PBEsol run on Mo at the bcc W Σ5 (210)[001] symmetric tilt GB, 1 solute atom per 0.90 nm² (remark: only its sign in r2SCAN was checked against measurements) finished: Rice-Wang strengthening energy per solute atom (positive = strengthening, negative = embrittling), solute in its most stable site on either fracture surface = -0.27 eV
HSE06 on r2SCAN geometries run on amorphous InGaO_x (In/Ga = 3/1), O atom (bonded to 3 In and 1 Ga; 2.77 Å from the defect) at interstitial H (charge -1; as H on metal; nearest metals Ga at 1.5 Å, Ga at 3.0 Å, In at 3.0 Å, Ga at 3.1 Å and Ga at 3.2 Å) (remark: such values missed their lab check; a learned potential made the glass; usually not the lowest form at this charge) finished: electric quadrupole coupling constant C_Q of the O-17 nucleus = 3.56 MHz
r2SCAN+rVV10 run on Cu_4 on single-layer WS2, most stable structure located, not reacted with the substrate (remark: this method missed its lab check; the program warned about an electronic state) finished: energy required to detach a single atom from the cluster onto the bare surface as an isolated adatom = 1.49 eV
rev-vdW-DF2 run on the reaction TaH* → Ta* + H* on Si-terminated TaSi2(10-12) (remark: this method missed its lab check; the surface itself rearranges) finished: forward activation barrier from the adsorbed reactant = 0.52 eV
PBEsol run on perovskite CaZrO3, (110) film at -2% biaxial strain, space group Pnma (remark: not checked against measurements) finished: theoretical E_g = 3.99 eV
PBE0-D3(BJ)/SMD//B3LYP-D4 run on aq. reaction producing Si(OH)(GeH3)(SiH3)2 + H2 from H2O + SiH(GeH3)(SiH3)2, un-ionized molecules at 1 M in pure water, without explicit solvation (remark: checked against only a few measurements) finished: reaction free energy at 25 °C = -28.5 kJ mol⁻¹
HSE06 on r2SCAN geometries run on amorphous multicomponent oxide with In, Ga and Zn cations in a mole ratio of 1:3:6, O atom (bonded to 1 In, 1 Ga and 1 Zn; 2.72 Å from the defect) at interstitial H (charge -1; as H on metal; nearest metals Ga at 1.7 Å, Zn at 1.8 Å, Ga at 2.2 Å, Ga at 2.6 Å and In at 3.5 Å) (remark: such values missed their lab check; a learned potential made the glass; usually not the lowest form at this charge; the sign means little, as η is near 1) finished: electric quadrupole coupling constant C_Q of the O-17 nucleus = 4.78 MHz
ωB97M(2)//PBE0-D3(BJ) run on gas-phase reaction PH2Et → PH3 + C2H4 (remark: not checked against measurements) finished: 298 K reaction enthalpy = 102.7 kJ mol⁻¹
LAK ΔSCF on r2SCAN geometries run on TiN(001)/a-HfO2/TiN(001) MIM structure with 5.2 added oxygen atoms per nm², added B atom (bonded to 3 O at 1.36 to 1.42 Å; 2.4 Å into the amorphous HfO2 from the electrode's outer plane) at interstitial B (2.4 Å into the amorphous HfO2 from the electrode's outer plane) in a stack (remark: atoms' shifts narrowly missed their lab check; one small model of the interface; the stack has a lower, rebuilt form; includes a wider rearrangement of the stack; the oxide's binding energies are probably too high) finished: B 1s core-electron binding energy (CEBE) from the Fermi level, with one-line calibration to experiment = 192.26 eV
HSE06 run on interstitial O near the interface of amorphous Al2O3 on amorphous InGaZn4O7, 0.3 Å into the amorphous Al2O3 from interface 2, bonded to 1 Al + 1 O at charge 0, bonded to 2 Al + 1 Ga at charge -2 (remark: one site in one model; not converged with the cell's size; this method missed its lab check) finished: (0/-2) charge transition level above the VBM of amorphous InGaZn4O7 = 1.65 eV, thermodynamic transition level (0/-2), energy below the conduction band minimum of amorphous InGaZn4O7 = 0.82 eV, (0/-2) charge transition level above the VBM of amorphous Al2O3 = 1.74 eV, thermodynamic transition level (0/-2), energy below the conduction band minimum of amorphous Al2O3 = 3.70 eV
r2SCAN on PBEsol geometries run on Ta2Si [I4/mcm, no. 140], Si randomly substituted for Ta, Ta-site fraction 9%, overall site fraction 6.2/100 finished: approximate relative contribution of tantalum to the PDOS at E_F = 97 %, approximate relative contribution of silicon to the PDOS at E_F = 3 %
r2SCAN+rVV10 run on amorphous phase of Zn2SiO4, reaction Zn-O + H2O → Zn-OH + H-O of one molecule with one Zn-O bond, at one 1.88 Å bond picked for a low transition state, with the attacked Zn bonded to 5 O, and the leaving O to 1 Si and 1 Zn at an angle of 145° to the bond, in the product (remark: a learned potential made the glass; other bonds change too; the molecule falls apart with no barrier) finished: q_Bader(attacked Zn) = 1.33 e, atoms-in-molecules (AIM) net charge of the leaving oxygen = -1.49 e, atoms-in-molecules (AIM) net charge of the molecule's oxygen = -1.26 e, net Bader charge on the transferring H = 0.68 e
r2SCAN+rVV10//rev-vdW-DF2 run on SiF2 on the Si/Ti-terminated (0001) surface of Ti5Si3 (remark: the same calculation in rev-vdW-DF2 missed its lab check on binding energies; run without spin, with rev-vdW-DF2's change with spin added; the program warned about an electronic state) finished: harmonic ΔG_ads at 200 °C, 10 Pa = -1.71 eV, harmonic ΔG_ads at 300 °C, 10 Pa = -1.44 eV, harmonic ΔG_ads at 400 °C, 10 Pa = -1.18 eV
harmonic transition-state theory on r2SCAN+rVV10//rev-vdW-DF2 run on elementary step TiCl4* + AlH2* → AlH2Cl* + TiCl3* on the Al-terminated (110) surface of γ-TiAl (remark: the same calculation in rev-vdW-DF2 missed its lab check on barriers; a bond is so stretched that an adsorbate may be little more than its pieces; the energy of spin polarization is rev-vdW-DF2's; the slab's lower magnetic state isn't used) finished: log10 k_b (s⁻¹ per site, unit coverages) at 300 °C = 8.9
HSE06 on r2SCAN geometries run on amorphous multicomponent oxide with In, Ga and Zn cations in a mole ratio of 5:1:6, O atom (bonded to 1 In, 1 Ga and 2 Zn; 2.83 Å from the defect) at interstitial H (charge -1; as a hydroxyl; nearest metals Zn at 2.4 Å, Zn at 2.5 Å, Zn at 2.5 Å, Ga at 2.7 Å and In at 2.8 Å) (remark: such values missed their lab check; a learned potential made the glass; it may ionize in a larger cell; metals trap two of the electrons, and in HSE06 such forms are almost never as stable as charge +1; includes a lasting rearrangement of the glass) finished: electric quadrupole coupling constant C_Q of the O-17 nucleus = -1.83 MHz
PBEsol on HSE06 geometries run on nitrided SiO2 on the (0001) and (000-1) faces of 4H-SiC, O vacancy (charge +2; 2.0 Å into the amorphous SiO2 from the interface at the Si face (0001) of 4H-SiC; nearest its centre are O at 1.6 Å, Si at 1.9 Å and C at 2.2 Å) in a stack (remark: atoms' shifts narrowly missed their lab check; one small model of the interface; atoms move off their sites) finished: initial-state C 1s binding energy shift due to the defect, for a single atom 3.4 Å from the defect centre = 0.73 eV, change in Si 2p binding energy on introducing the defect (initial-state model, single atom, lower in value of 2 kinds of site 3.6 Å from the defect centre) = 0.52 eV, defect-induced Si 2p core-level binding energy shift (initial-state approximation, single atom at 3.6 Å from the defect centre, higher-valued of 2 groups there) = 0.87 eV, initial-state C 1s binding energy shift due to the defect, for a single atom 3.8 Å from the defect centre = 1.10 eV
optB88-vdW//rev-vdW-DF2 run on elementary step AlHCl2* + * → AlCl2* + H* on Ni(111) (remark: this method puts whole depositions too far uphill) finished: ΔE of reaction with adsorbates at infinite separation = -0.78 eV
PBEsol run on m-phase ZrO2 (P21/c), uncompensated V_O site fraction 1.56%, pseudomorphic to the polar phase's (001) plane biaxially strained by 0%, adopting its own minimum-energy orientation, Zr32O63 cell (remark: not checked against measurements) finished: theoretical E_g (counting any defect levels) = 1.14 eV
r2SCAN+rVV10 run on clean Mo(110) surface, reaction AlEt3 → AlEt2* + Et* (AlEt3 = triethylaluminium) at a full inhibitor layer of (dimethylamino)trimethylsilane (bound by SiMe3(NMe2) → SiC5H14N* + ½ H2; 2.0 per nm²), simulation cell cross-section 1.54 nm² (remark: the inhibitors move aside, over an unknown barrier) finished: Bader charge of the reacting Mo atom at the transition state = 0.03 e, Bader charge of the reacting Al atom at the transition state = 1.71 e, Bader charge of the reacting C atom at the transition state = -0.36 e
optB88-vdW//rev-vdW-DF2 run on the reaction AlH(EtCp)* → AlH* + (EtCp)* on Al/Ir-terminated IrAl(110) (remark: this method puts whole depositions too far uphill) finished: ΔE of reaction with adsorbates at infinite separation = -0.03 eV
HSE06 run on O-vacancy defect near the interface of an amorphous Al2O3 film on amorphous In3GaZn2O8, distance to interface 1 = 5.4 Å, in a-In3GaZn2O8, nearest neighbors 3 × In, 1 × Zn (remark: one site in one model; one charge is only metastable; the glass itself may hold the carrier; not converged with the cell's size; a charge may be bound only by the small cell; this method missed its lab check; includes rebonding) finished: vertical CTL (0 → +1) referenced to the VBM of a-In3GaZn2O8 = 1.00 eV, E_relax after vertical transition (0 → +1) = 1.33 eV, ΔQ = (Σ m_i ΔR_i²)^½ between charge states +1 and 0 = 14.3 amu^½ Å
r2SCAN+rVV10 run on wurtzite-structure GaN containing 16.7 at.% zinc and 16.7 at.% hafnium relative to total cations, unstressed, disorder represented by a single Ga32Zn8Hf8N48 quasirandom cell finished: average Z*_Born(Ga) for directions perpendicular to c = 2.71 e, mean Born dynamical charge of Ga along [0001] or [001] (c axis) = 2.83 e, average Z*_Born(Zn) for directions perpendicular to c = 1.92 e, mean Born dynamical charge of Zn along [0001] or [001] (c axis) = 2.04 e, average Z*_Born(Hf) for directions perpendicular to c = 3.58 e, mean Born dynamical charge of Hf along [0001] or [001] (c axis) = 4.07 e
HSE06 at r2SCAN's lattice run on monoclinic HfO2 [P21/c, no. 14], Si incorporated on the Hf sublattice adjacent to the O self-interstitial, q = 0, 4-coordinate O site, point group C1 finished: length of the defect's O-O bond = 1.407 Å, mean separation of the defect's silicon atom from 2 neighbouring oxygen atoms = 1.696 Å
r2SCAN+rVV10 run on rutile TiO2 supercell (8 formula units) with 1 Sc and 1 Ta substituting for Ti atoms, minimum-energy configuration among those examined, no residual stress, sp. gr. Cm (remark: not checked against measurements; functionals give different space groups) finished: normalized projection of the VBM onto O atoms = 0.98, titanium character of the conduction-band-edge states = 0.92
HSE06 on r2SCAN geometries run on amorphous InZnO_x (In/Zn = 1/2), In atom (neighbours O at 2.05, 2.05, 2.14, 2.19 and 2.35 Å; nearest metal Zn at 2.84 Å; 4.97 Å from the defect) at an O vacancy holding one H (charge 0; as H on metal; the missing O was bonded to 1 In and 3 Zn; nearest metals In at 1.9 Å, Zn at 1.9 Å, In at 2.4 Å, In at 2.6 Å and Zn at 3.2 Å) (remark: a learned potential made the glass; it may ionize in a larger cell; this form is never the stable one in HSE06) finished: local s spin magnetization inside the PAW sphere = 0.001 electrons, atomic p spin population (PAW sphere) = 0.001 electrons, d contribution to the atomic spin moment inside the PAW sphere = 0.000 electrons
r2SCAN ΔSCF on r2SCAN+rVV10 geometries run on bare TiO2 anatase (101) surface, Cl atom (bonded to Mo) of intact adsorbed MoO2Cl2, adsorption density 0.86 nm⁻² (remark: not checked against measurements; partly dissociated, with a bond stretched by over 18%) finished: chemical shift ΔE_b of the chlorine 2p3/2 binding energy relative to chlorine bonded to molybdenum in MoO2Cl2 vapour = -2.15 eV, initial-state component of the Cl 2p3/2 binding energy shift with respect to Cl bound to Mo in gaseous MoO2Cl2 = -0.73 eV, final-state relaxation contribution to the Cl 2p3/2 chemical shift from chlorine bonded to molybdenum in the free MoO2Cl2 molecule = -1.42 eV
PBEsol run on La4Al5Br2 [Cmmm, no. 65], relaxed using the r2SCAN functional, c the shortest axis and b the longest finished: ballistic conductance per unit area across the (001) plane = 0.207 ×10¹⁵ S/m², ballistic conductance per unit area across the (100) plane = 0.138 ×10¹⁵ S/m², ballistic conductance per unit area across the (010) plane = 0.130 ×10¹⁵ S/m², ballistic conductance per unit area across the (110) plane = 0.146 ×10¹⁵ S/m², ballistic conductance per unit area across the (101) plane = 0.204 ×10¹⁵ S/m², ballistic conductance per unit area across the (011) plane = 0.206 ×10¹⁵ S/m²
PBE0-D3(BJ)//ωB97X-D3(BJ) run on splitting of a free SiFCl2I molecule into neutral SiFClI and Cl fragments (remark: not checked against measurements) finished: ΔE_diss(0 K) = 4.55 eV
LAK on r2SCAN geometries run on β-Ga2O3 (C2/m) with Sn on 8.33% of the Ga sites (3.2×10²¹ cm⁻³), periodic array of neutral dopants, site beside 6 O, at the undoped r2SCAN lattice, site symmetry m, no spin-orbit coupling (remark: not checked against measurements) finished: rigid-band Fermi level above the CBM of the pristine host at the same electron density = 1.880 eV, rigid-band density of states at the Fermi level of the undoped host at the same electron concentration = 3.6e+21 per eV per cm³
PBEsol run on single NbOCl2 sheet adopting the NbOI2 crystal structure, at -2% strain along the halogen-bridged axis with the other axis held, relaxed from a polar start (remark: the same calculation in r2SCAN+rVV10 missed its lab check) finished: polar displacement of the metals along the metal-oxygen chain axis = 0.117 Å
HSE06 run on N_O in a-InGaZnO4, at an O site originally bonded to In at 2.06 Å, Zn at 2.16 Å, In at 2.21 Å, In at 2.24 Å, Fermi level at the conduction band minimum, against ½N2 and ½O2 (remark: a learned potential made the glass; not checked against measurements, and a related check on crystals missed; a single hole may be bound too weakly; one site in one model) finished: E_f (q = 0) = 4.81 eV
r²SCAN run on polar orthorhombic (Pca21) ZrO2 with Ce on 6.25% of the cation sites, (111)-oriented film, ε = -3% (biaxial), one Zr30Ce2O64 special quasirandom structure, monodomain, x1 along the long cell axis, x3 along P referenced to fluorite (remark: not checked against measurements) finished: piezoelectric stress coefficient e33 = -2.60 C m⁻², piezoelectric stress coefficient e31 = -1.32 C m⁻², piezoelectric stress coefficient e32 = -2.35 C m⁻², piezoelectric stress coefficient e15 = -0.10 C m⁻², piezoelectric stress coefficient e24 = 0.90 C m⁻²